Simulation summary

| crystal | symmetry | case | method | remark | result |
|---|---|---|---|---|---|
| Y-substituted wurtzite GaN (41.7% cation-site substitution) | - | stress-free, one quasi-random Ga28Y20N48 cell, uniform polarization reversal through the layered hexagonal structure | r2SCAN meta-GGA | - | half the switched polarization along c 99.7 μC/cm2 |
| decomposition of CH3NH* into CH3N* and H* over Ni/Si-terminated NiSi(010) (lattice constants ordered b < a < c) | - | - | r2SCAN+rVV10//rev-vdW-DF2 | not checked against measurements | reaction energy at infinite separation of the adsorbed species -0.37 eV |
| zincblende gallium monoarsenide | F-43m, cubic | (H_i–V_As) defect complex, charge +1, spin 1/2, about Cs symmetry, nucleus: Ga with 4 As at 2.45 to 2.47 Å, 4.09 Å from the atom with the most spin, mean of 2 alike | HSE06 hybrid DFT | this charge is never the stable one; the isotropic part lacks core polarization | principal value of A(⁶⁹Ga) closest to zero 87.5 MHz; gallium-69 hyperfine parameter along the principal axis of second-strongest coupling 89.1 MHz; principal value of A(⁶⁹Ga) with the greatest magnitude 102 MHz |
| amorphous In-Zn oxide (In:Zn = 2:1) | - | O atom (bonded to 2 In and 1 Zn; to 2 In and 2 Zn without the defect; 2.41 Å from the defect) at an O vacancy (charge +2; the missing O was bonded to 3 In and 1 Zn; nearest metals In at 2.1 Å, In at 2.2 Å, Zn at 2.3 Å, In at 2.7 Å and Zn at 3.2 Å) | LAK on r2SCAN geometries | such values missed their lab check; a learned potential made the glass; includes a lasting rearrangement of the glass | ¹⁷O quadrupolar coupling constant C_Q 5.89 MHz |
| In-Ga-O in the amorphous phase (In:Ga at. ratio 1:5) | - | O atom (bonded to 3 Ga; 3.06 Å from the defect) at an O vacancy holding one H (charge -1; as H on metal; the missing O was bonded to 3 Ga; nearest metals Ga at 2.1 Å, Ga at 2.2 Å, Ga at 2.3 Å, Ga at 3.1 Å and Ga at 3.7 Å) | r2SCAN meta-GGA | such values missed their lab check; a learned potential made the glass; metals trap two of the electrons, and in HSE06 such forms are almost never as stable as charge +1; includes a lasting rearrangement of the glass | ¹⁷O quadrupolar coupling constant C_Q 5.17 MHz; quadrupolar asymmetry parameter ηQ 0.45 |
| CF2 on an otherwise clean Ta(110) surface | - | coverage 0.81 per nm², reacted: split into CF (on Ta) and F (on Ta), 1 C-F bond opened | vdW-DF2 | the same calculation in r2SCAN+rVV10 missed its lab check; other products may be lower | reaction energy for chemisorption from the gas, with reaction at the surface (negative = exothermic) -5.30 eV |
| Ir | Fm-3m | under a constant hydrostatic pressure of 4 GPa, in tension along [100], other stresses relaxed, stress and strain counted from the hydrostatic state | r2SCAN meta-GGA | past the first instability in r2SCAN | lowest vibrational frequency of a small supercell strained 12.5% in tension (rigid translations removed, imaginary shown as negative) -1.78 THz; lowest vibrational frequency of a small supercell strained 15% in tension (rigid translations removed, imaginary shown as negative) -2.75 THz; lowest vibrational frequency of a small supercell strained 17.5% in tension (rigid translations removed, imaginary shown as negative) -3.32 THz |
| clean Si(001)-2×1, with one Sn atom in the nearest like top site that isn't bonded to the site | - | reaction AsH3(g) → AsH2* + H* (dissociative adsorption) at the two atoms of one dimer (bare Si and bare Si), 2.36 nm² cell | RPBE//r2SCAN+rVV10 | not checked against measurements | ΔE_rxn from the separated reactants to the product -1.80 eV |
| gas-phase reaction Sc(Me-amd)Cp2 → Sc(CH3)Cp2 + CH3NCNCH3 | - | Me-amd: N,N'-dimethylacetamidinate | transition-state theory on ωB97M-V//PBE0-D3(BJ) with Lindemann falloff | this method missed its lab check on main-group rates; the saddle lies below the separated products; a bond opens before this saddle, over an unknown barrier | log10 of the upper limit to the rate constant in s⁻¹ at 300 °C in 100 Pa of N2 -9.5 |
| S in place of one Rh atom 0.5 Å below the Si-terminated MnP-type RhSi(011) surface | - | axes b < a < c, S relaxes off the site | rev-vdW-DF2 | this method missed its lab check on pure metals; metastable, as the impurity lies lower away from the site | reaction energy for substituting S for Rh, consuming H2S(g) and releasing H2(g) and Rh(s) 0.80 eV; segregation energy E_seg with respect to the same type of site at a depth of 3.3 Å (negative if this site is favoured) -1.78 eV |
| gas-phase EI fragmentation GeH2Br2 + e⁻ → [GeH2Br]⁺ + Br + 2e⁻ | - | - | CCSD(T)//ωB97X-D3(BJ) | not checked against measurements | reaction threshold energy from thermochemistry at 0 K 11.28 eV |
| LuPb3 | Pm-3m | r2SCAN structure | r2SCAN + Boltzmann transport with a constant mean free path | this method missed its lab check | apparent carrier density 1/(e·abs(⟨RH⟩)) at 295 K 2.55 ×10²² cm⁻³; μ_Hall/ℓ (T = 295 K, MFP ℓ in nm) 2.46 cm²/Vs |
| V_O defect in amorphous In-Ga-Zn oxide, In/Ga/Zn = 3/2/1 | - | 174-atom sample no. 2 | HSE06 (relaxed in HSE06) + transition-state theory with r2SCAN prefactors | a learned potential made the glass; not checked against measurements; the highest saddle's energy is only estimated; corrected for the glass's own relaxation | base-10 logarithm of the defect diffusivity in cm²/s at 100 °C in the +2 charge state -19.7; base-10 logarithm of the defect diffusivity in cm²/s at 200 °C in the +2 charge state -15.7; base-10 logarithm of the defect diffusivity in cm²/s at 300 °C in the +2 charge state -13.2; base-10 logarithm of the defect diffusivity in cm²/s at 400 °C in the +2 charge state -11.4 |
| bare (0001)-oriented ruthenium surface | - | C atom (bonded to 3 H and C) of intact adsorbed BuSH, coverage 0.99 per nm² | r2SCAN on r2SCAN+rVV10 geometries | at best metastable, as a reacted form is lower; the hole is probably overscreened in this small cell | final-state partial charge on C from Bader analysis, including the charge of the core hole -1.11 e; number of electrons gained by the adsorbate on core-hole formation from Bader analysis, which overestimates the charge transfer 0.38 |
| Cl substituting for Si at the (112)[1-10] symmetric tilt grain boundary in C11b MoSi2 | - | 1.22 solute atoms per nm² | DFT (PBEsol) | not checked against measurements | segregation energy from the same sort of site in bulk MoSi2 (negative if bound) at the most stable site -1.06 eV |
| gas-phase reaction MoCl6 + H2O → MoCl5(OH) + HCl | - | - | CCSD(T)//PBE0-D3(BJ) | not checked against measurements; the barrier from the reactants' complex may be much higher | single-step enthalpy of the transition state relative to separated reactants at 298 K 73.5 kJ/mol |
| tetragonal P42/nmc HfO2 with Y and Ta substituting 6.25% and 6.25% of the cations, respectively | - | clamped to the polar phase's (001) plane at -2% biaxial strain, in its own lowest orientation, one quasi-random Hf28Y2Ta2O64 cell | r2SCAN+rVV10 | the tetragonal cell is distorted, and is tetragonal only on average | O effective coordination number 3.2; mean bond length around O 2.111 Å |
| gaseous SbOF2 | - | name: difluorooxoantimony | r2SCAN-D4//ωB97X-D3(BJ) | not checked against measurements | IP_vert 11.39 eV; electron affinity (vertical) 3.37 eV; adiabatic electron affinity 3.75 eV; vertical detachment energy of the anion 4.00 eV |
| HfO2 | Pca21 | N on O's site next to Ti on Hf's site, in its lowest form at each charge | r2SCAN meta-GGA | not checked against measurements | ΔV_rel (q = +1, EF = EV) -0.9 Å3; relaxation volume at charge +1, Fermi level at the bottom of the conduction band 0.9 Å3; gradient of formation energy against tensile biaxial strain, (001) plane, charge +1, p-type limit (EF at VBM) 62 meV/%; strain coefficient of the formation energy for uniaxial stress along [100], tension positive, charge state q = +1, EF = VBM 48 meV/% |
| gas-phase ion-pair formation e⁻ + MeN=CH2 → CH2NCH2⁺ + H⁻ + e⁻ | - | parent molecule: N-methylmethanimine | CCSD(T)//ωB97X-D3(BJ) | not checked against measurements | reaction threshold energy from thermochemistry at 0 K 9.86 eV |
| Hf-doped stepped Rh(211) (one dopant atom on the Rh site 4.5 Å below the surface) | - | - | rev-vdW-DF2 | - | height h of Hf above the top atoms of the bare surface -4.52 Å; Δr(Hf) relative to the lattice site 0.03 Å; distance from the hafnium atom to its nearest rhodium neighbor 2.71 Å; partial charge on Hf from Bader analysis 1.56 e; max. host atom displacement 0.08 Å |
| wurtzite AlN | - | (0001) film at -3% biaxial strain | r2SCAN meta-GGA | the same calculation in r2SCAN+rVV10 missed its lab check | square of the thickness-mode electromechanical coupling factor kt 2.6 % |
| SiHF2 adsorbate on TaSi2(10-12), Si-terminated | - | - | rev-vdW-DF2 | - | net Bader charge of the adsorbate -0.54 e; ΔΦ_ads at an area of 1.53 nm² per adsorbate 0.26 eV; largest harmonic frequency of the adsorbed species 1513 cm⁻¹ |
| CrB-type nickel monoboride | - | - | r2SCAN + Boltzmann transport | this method missed its lab check | phonon-limited electrical resistivity along a at 373 K 15.9 uOhm cm; phonon-limited electrical resistivity along b at 373 K 12.7 uOhm cm; ρc(373 K), phonon-limited 11.1 uOhm cm; ρph,avg at 373 K (average over directions) 12.9 uOhm cm |